Compound, Space group, Case, Method, Remark, Substitutional energy [eV]
TiO2(B), C2/m, "Pd substituting for Ti (5-fold site), 1 in 12", GGA-PBEsol, -, 8.94
Sc4Pd2CuGa, R-3m, "Ge substituting for Ga, 1 in 4", GGA-PBEsol, -, -0.30
RuAl6, No. 63, "lead on the aluminum site (site 3 of 3), 1 of 24 replaced", r2SCAN+rVV10, -, 1.97
HfSnS3Se, No. 2, "bromine on the selenium site, 1 of 4 replaced", r2SCAN+D3(BJ)-ATM, -, -0.05
NbPd2Al, No. 123, "germanium on the aluminum site, 1 of 8 replaced", MACE-MPA-0 (machine-learned potential), -, 1.31
ScRu2CoGa4, R-3m, "Ir substituting for Co, 1 in 4", GGA-PBEsol, -, -0.27
A-site-ordered perovskite NaCu3V4O12, -, "zinc on the copper site, 1 of 6 replaced", HSE06, -, -1.72
B8 aluminum arsenide, -, "sodium on the aluminum site, 1 of 18 replaced", HSE06, doubtful: it includes the strain energy of another functional's geometry, 1.42
ScCu5Sn2, No. 123, "hafnium on the scandium site, 1 of 4 replaced", SevenNet-l3i5 (machine-learned potential), -, 0.65
calcium orthostannate, No. 55, "magnesium on the calcium site, 1 of 8 replaced", r2SCAN+rVV10+SOC, doubtful: it includes the strain energy of another functional's geometry, 1.39
ordered In0.75Ga0.25Se, No. 8, "zinc on the indium site (site 3 of 3), 1 of 12 replaced", r2SCAN+D3(BJ), -, 0.69
TiNb2C2, No. 15, "zirconium on the titanium site, 1 of 6 replaced", HSE06, -, 0.31